According to DFT-LDA, KNaZn2F6 in No. 225 (+3% axial strain in the [001] direction) has an effective mass of electrons of 0.44 m₀.